HSE06 with spin–orbit coupling predicts that holes in AgO [P21/c] has a maximum power factor divided by relaxation time at room temperature of 26 ×10¹⁰ W/(m K² s), a maximum power factor divided by relaxation time at 600 K of 60 ×10¹⁰ W/(m K² s) and a maximum power factor divided by relaxation time at 900 K of 85 ×10¹⁰ W/(m K² s).
r2SCAN with spin–orbit coupling gives n-type carriers in Al1 O6 Sc1 Y2 [P2₁/c] a 900 K Seebeck coefficient when doped to 1e+18 carriers per cubic centimeter of -702 uV/K, a 900 K Seebeck coefficient when doped to 1e+19 carriers per cubic centimeter of -504 uV/K, a 900 K Seebeck coefficient when doped to 1e+20 carriers per cubic centimeter of -309 uV/K and a 900 K Seebeck coefficient when doped to 1e+21 carriers per cubic centimeter of -135 uV/K.
HSE06 with spin–orbit coupling predicts that p-type conduction in Ca4 O5 Zn1 [I4] has a maximum power factor divided by relaxation time at room temperature of 40 ×10¹⁰ W/(m K² s), a maximum power factor divided by relaxation time at 600 K of 46 ×10¹⁰ W/(m K² s) and a maximum power factor divided by relaxation time at 900 K of 47 ×10¹⁰ W/(m K² s).
r²SCAN gives LaAuSn [F-43m] a high-frequency dielectric constant ε∞ of 25.7, a lattice contribution to the static dielectric constant of 0.47, a refractive index (RI) of 5.07, an optical anisotropy Δn of 0.000, a reflectivity below the band gap of 0.449 and an electronic dipole polarizability of 18.0 Å³ per formula unit.
r²SCAN gives lanthanum monogermanide [Cmcm] a Δa/a (%) per 1% ΔV/V of 0.21, a relative change in lattice constant b (%) for a volume expansion of 1% of 0.54 and a percent c-axis strain at 1% volumetric strain of 0.25.
r2SCAN with spin–orbit coupling predicts that 2H-MoSeS [P63mc] (remark: The undoped crystal's own electrons and holes change the coefficient by 10 μV/K or more up to 10¹⁸ per cm³ at 900 K, and the second set's often at heavier doping and lower temperature too. Those values hang on the gap, and on giving electrons and holes the same relaxation time. r2SCAN usually makes a gap too narrow. HSE06 gives these bands a gap of 1.35 eV) has an undoped conductivity σ along lattice vector a divided by scattering time τ at 600 K of 0.0010 ×10¹⁸ per Ω m s, an undoped conductivity σ along lattice vector a divided by scattering time τ at 900 K of 0.041 ×10¹⁸ per Ω m s, an undoped conductivity σ along lattice vector c divided by scattering time τ at 600 K of 0.00088 ×10¹⁸ per Ω m s and an undoped conductivity σ along lattice vector c divided by scattering time τ at 900 K of 0.033 ×10¹⁸ per Ω m s.
r2SCAN+rVV10 gives Ba3 S5 Si1 [I4/mcm] a square root of the c-axis mean-square displacement (MSD) of Ba at 298 K of 0.109 Å, a root mean square atomic displacement (Ba, ⊥ c, 298 K) of 0.106 Å, a square root of the c-axis mean-square displacement (MSD) of Si at 298 K of 0.080 Å, a root mean square atomic displacement (Si, ⊥ c, 298 K) of 0.094 Å, a square root of the c-axis mean-square displacement (MSD) of S at 298 K of 0.110 Å and a root mean square atomic displacement (S, ⊥ c, 298 K) of 0.120 Å.
r²SCAN predicts that bismuthyl nitrate [Aem2] has a NLO coefficient d_powder of 1.92 pm/V, a maximum SHG coefficient d for parallel pump and harmonic polarizations of 2.78 pm/V and a Miller's rule coefficient Δ of 0.068 pm/V.
r²SCAN gives Eu1 Fe2 P2 [I4/mmm] (remark: In frozen waves, with the same functional and other k-points, the mode nearest to the one at 180 cm⁻¹ lies at 202, so that frequency is doubtful) a Δa/a (%) per 1% ΔV/V of 0.17 and a percent c-axis strain at 1% volumetric strain of 0.65.
r²SCAN gives Lu1 O8 Rb1 S2 [P2/c] (calculated at 300 K) an intragrain lattice thermal conductivity along a for a grain size of 100 nm of 0.75 W m⁻¹ K⁻¹, a grain-interior phonon thermal conductivity parallel to b at 100 nm grain size of 1.4 W m⁻¹ K⁻¹ and a c-axis κph within one 100 nm crystallite of 1.3 W m⁻¹ K⁻¹.
r2SCAN with spin–orbit coupling gives holes in CdZn3Se4 [Amm2] a max. power factor/τ (Seebeck magnitude ≥ 100 μV/K, T = 300 K) of 6.8 ×10¹⁰ W/(m K² s).
r²SCAN gives F9 Pd1 Pt2 [C2] an average phonon frequency of the Pd atoms of 106 cm⁻¹, an average phonon frequency of the Pt atoms of 182 cm⁻¹ and an average phonon frequency of the F atoms of 310 cm⁻¹.
r²SCAN predicts that PrPdIn [P-62m] has a highest phonon energy ħω_max of 21 meV.
r2SCAN with spin–orbit coupling predicts that p-type conduction in Ca1 Sn1 Zn1 [P6₃/mmc] (remark: The undoped crystal's own electrons and holes change the coefficient by 10 μV/K or more up to 10²⁰ per cm³ at 300 K, up to 10²⁰ at 600 K and up to 10²⁰ at 900 K, and the second set's often at heavier doping and lower temperature too. Those values, of which some even have their sign reversed, hang on the overlap, and on giving electrons and holes the same relaxation time. r2SCAN can close a real gap. HSE06 gives these bands no gap) has a 900 K Seebeck coefficient when doped to 1e+18 carriers per cubic centimeter of -57 uV/K, a 900 K Seebeck coefficient when doped to 1e+19 carriers per cubic centimeter of -56 uV/K, a 900 K Seebeck coefficient when doped to 1e+20 carriers per cubic centimeter of -43 uV/K and a 900 K Seebeck coefficient when doped to 1e+21 carriers per cubic centimeter of 61 uV/K.
r²SCAN gives B1 Co4 Y1 [P6/mmm] an average on-site force constant of Y of 122 N/m, an average on-site force constant of Co of 157 N/m and an average on-site force constant of B of 167 N/m.
r²SCAN gives B3 Ru7 [P6₃mc] an electron-phonon resistivity at 300 K of 140.0 μΩ·cm.